Simulation summary

Ni2Al3 in P-3m1, Au migration by the vacancy mechanism, on Ni's site, paired with a vacancy of Ni | RPBE on r2SCAN geometries (remark: not checked against measurements; the whole cell distorts, so it may depend on the cell's size; an upper bound; activation energies built on it missed their lab check) | migration energy along [001] 2.54 eV | upper bound on the migration barrier for three-dimensional diffusion 2.66 eV | highest saddle-point energy for solute jumps, relative to the most stable solute–vacancy pair 2.20 eV
MoC (molybdenum carbide) in P-6m2, no. 187, bismuth diffusion by exchange with a vacancy, on C's site, paired with a vacancy of C | optB86b-vdW on r2SCAN geometries (remark: not checked against measurements; activation energies built on it missed their lab check) | in-plane migration barrier, (001) plane 3.57 eV | upper bound on the migration barrier for three-dimensional diffusion 4.67 eV | highest saddle-point energy for solute jumps, relative to the most stable solute–vacancy pair 3.57 eV
IrAl intermetallic in Pm-3m, no. 221, bismuth diffusion by exchange with a vacancy, on Al's site, paired with a vacancy of Al | PBEsol on r2SCAN geometries (remark: not checked against measurements; an upper bound; activation energies built on it missed their lab check) | migration barrier in all three dimensions 2.03 eV | highest saddle-point energy for solute jumps, relative to the most stable solute–vacancy pair 1.21 eV
OsAl intermetallic in Pm-3m, no. 221, tungsten diffusion by exchange with a vacancy, starting from W on Os's site and a vacancy of Os, whose lowest pair has W moved to Al's site | RPBE on r2SCAN geometries (remark: not checked against measurements; an upper bound; activation energies built on it missed their lab check) | migration barrier in all three dimensions 3.26 eV | highest saddle-point energy for solute jumps, relative to the most stable solute–vacancy pair 2.30 eV
ZrN (zirconium nitride) in Fm-3m, no. 225, gallium diffusion by exchange with a vacancy, on N's site, paired with a vacancy of N | optB86b-vdW on r2SCAN geometries (remark: not checked against measurements; activation energies built on it missed their lab check) | migration barrier in all three dimensions 3.25 eV | highest saddle-point energy for solute jumps, relative to the most stable solute–vacancy pair 3.16 eV
MoSi<sub>2</sub> (molybdenum silicide) in I4/mmm, no. 139, zirconium diffusion by exchange with a vacancy, on Mo's site, paired with a vacancy of Mo | PBEsol on r2SCAN geometries (remark: not checked against measurements; an upper bound; activation energies built on it missed their lab check) | in-plane migration barrier, (001) plane 5.98 eV | highest saddle-point energy for solute jumps, relative to the most stable solute–vacancy pair 3.83 eV
Nb2N in P-31m, Na migration by the vacancy mechanism, on Nb's site, paired with a vacancy of Nb | PBEsol on r2SCAN geometries (remark: not checked against measurements; activation energies built on it missed their lab check) | in-plane migration barrier, (001) plane 3.72 eV | upper bound on the migration barrier for three-dimensional diffusion 3.96 eV | highest saddle-point energy for solute jumps, relative to the most stable solute–vacancy pair 1.47 eV
Ti<sub>2</sub>N (titanium nitride) in P4<sub>2</sub>/mnm, no. 136, Cd<sub>i</sub> migration | RPBE on r2SCAN geometries (remark: not checked against measurements) | migration energy along [001] 0.29 eV | migration barrier in all three dimensions 2.09 eV | formation energy of the highest transition state for Cd migration, referenced to bulk Cd 6.59 eV
NbB2 in P6/mmm, Mo migration by the vacancy mechanism, on Nb's site, paired with a vacancy of Nb | RPBE on r2SCAN geometries (remark: not checked against measurements; activation energies built on it missed their lab check) | in-plane migration barrier, (001) plane 5.44 eV | upper bound on the migration barrier for three-dimensional diffusion 7.93 eV | highest saddle-point energy for solute jumps, relative to the most stable solute–vacancy pair 4.92 eV
RuTi in Pm-3m, Au migration by the vacancy mechanism, on Ru's site, paired with a vacancy of Ru | RPBE on r2SCAN geometries (remark: not checked against measurements; an upper bound; activation energies built on it missed their lab check) | migration barrier in all three dimensions 3.78 eV | highest saddle-point energy for solute jumps, relative to the most stable solute–vacancy pair 3.57 eV
HfN (hafnium nitride) in Fm-3m, no. 225, tin diffusion by exchange with a vacancy, on Hf's site, paired with a vacancy of Hf | RPBE on r2SCAN geometries (remark: not checked against measurements; activation energies built on it missed their lab check) | migration barrier in all three dimensions 3.46 eV | highest saddle-point energy for solute jumps, relative to the most stable solute–vacancy pair 1.13 eV
Ti2AlC in P63/mmc, Fe migration by the vacancy mechanism, on Al's site, paired with a vacancy of Al | optB86b-vdW on r2SCAN geometries (remark: not checked against measurements; activation energies built on it missed their lab check) | in-plane migration barrier, (001) plane 0.82 eV | highest saddle-point energy for solute jumps, relative to the most stable solute–vacancy pair 0.39 eV
Ni in Fm-3m, no. 225, vacancy-assisted diffusion of substitutional gold on nickel sites, path: the lowest for long-range travel | RPBE | barrier height for migration 1.09 eV
RhAl intermetallic in Pm-3m, no. 221, lanthanum diffusion by exchange with a vacancy, on Al's site, paired with a vacancy of Al | optB86b-vdW on r2SCAN geometries (remark: not checked against measurements; an upper bound; activation energies built on it missed their lab check) | migration barrier in all three dimensions 1.95 eV | highest saddle-point energy for solute jumps, relative to the most stable solute–vacancy pair 0.22 eV
ScAl in Pm-3m, Ag migration by the vacancy mechanism, on Sc's site, paired with a vacancy of Sc | PBEsol on r2SCAN geometries (remark: not checked against measurements; the whole cell distorts, so it may depend on the cell's size; an upper bound; activation energies built on it missed their lab check) | migration barrier in all three dimensions 1.65 eV | highest saddle-point energy for solute jumps, relative to the most stable solute–vacancy pair 1.51 eV
diffusion of the pair of substitutional B and a vacancy on Si sites along the coincidence interface of tetragonal WSi2(110) with Ti-terminated TiN(111), matched at 4:9 surface cells, rotated by 0.2°, TiN strained by 1.2% and 0.4% | DFT-r2SCAN (remark: this method missed its lab check; an idealized interface) | migration barrier along [-111] 2.43 eV | migration energy barrier for the in-plane direction perpendicular to [-111] 2.43 eV | excess migration barrier over bulk for the easiest direction 1.73 eV | migration barrier in the easiest direction minus the bulk's, plus the segregation energy 0.34 eV
MoP in P-6m2, Cr migration by the vacancy mechanism, on Mo's site, paired with a vacancy of Mo | RPBE on r2SCAN geometries (remark: not checked against measurements; activation energies built on it missed their lab check) | in-plane migration barrier, (001) plane 3.78 eV | upper bound on the migration barrier for three-dimensional diffusion 5.06 eV | highest saddle-point energy for solute jumps, relative to the most stable solute–vacancy pair 2.22 eV
diffusion of the interstitial H along the coincidence interface of C54 TiSi2(001) with N-terminated wurtzite AlN(000-1), matched at 4:9 surface cells, rotated by 0.1°, AlN strained by 2.5% and 1.9%, with a the shortest axis and c the longest | DFT-PBEsol (remark: the same calculation in r2SCAN missed its lab check; an idealized interface; some host atoms leave their sites in the lowest form) | migration barrier along [110] 1.00 eV | migration energy barrier for the in-plane direction perpendicular to [110] 1.05 eV | excess migration barrier over bulk for the easiest direction 0.56 eV | migration barrier in the easiest direction minus the bulk's, plus the segregation energy -0.21 eV
Ti2AlN in P63/mmc, Be migration by the interstitial mechanism | DFT-r2SCAN (remark: not checked against measurements) | in-plane migration barrier, (001) plane 0.94 eV | upper bound on the migration barrier for three-dimensional diffusion 4.74 eV | formation energy of the highest transition state for Be migration, referenced to bulk Be 1.97 eV
ZrSi<sub>2</sub> (zirconium silicide) in Cmcm, no. 63, iridium diffusion by exchange with a vacancy, on Si's site, paired with a vacancy of Si, axes c < a < b | RPBE on r2SCAN geometries (remark: not checked against measurements; activation energies built on it missed their lab check) | migration energy along [001] 1.42 eV | upper limit of the migration energy within the (010) plane 1.46 eV | upper bound on the migration barrier for three-dimensional diffusion 1.74 eV | highest saddle-point energy for solute jumps, relative to the most stable solute–vacancy pair 1.42 eV
diffusion of the interstitial O along the Σ5 (210)[001] symmetric tilt grain boundary in L12 Al3Sc | DFT-PBEsol (remark: not checked against measurements) | migration barrier along [001] 0.62 eV | migration barrier along [1-20] 0.66 eV | excess migration barrier over bulk for the easiest direction 0.20 eV | migration barrier in the easiest direction minus the bulk's, plus the segregation energy -0.52 eV
ZrC (zirconium carbide) in Fm-3m, no. 225, zinc diffusion by exchange with a vacancy, on C's site, paired with a vacancy of C | DFT-r2SCAN (remark: not checked against measurements; activation energies built on it missed their lab check) | migration barrier in all three dimensions 3.26 eV | highest saddle-point energy for solute jumps, relative to the most stable solute–vacancy pair 1.62 eV
IrSi (iridium silicide) in Pnma, no. 62, Cu<sub>i</sub> migration, axes b < a < c | DFT-r2SCAN (remark: not checked against measurements) | migration energy along [010] 1.13 eV | in-plane migration barrier, (100) plane 1.54 eV | migration barrier in all three dimensions 1.62 eV | formation energy of the highest transition state for Cu migration, referenced to bulk Cu 2.73 eV
diffusion of the interstitial F along the Σ5 (210)[001] symmetric tilt grain boundary in fluorite NiSi2 | RPBE (remark: not checked against measurements; some host atoms leave their sites in the lowest form) | migration barrier along [001] 1.11 eV | migration barrier along [1-20] 1.11 eV | excess migration barrier over bulk for the easiest direction 0.20 eV | migration barrier in the easiest direction minus the bulk's, plus the segregation energy -1.75 eV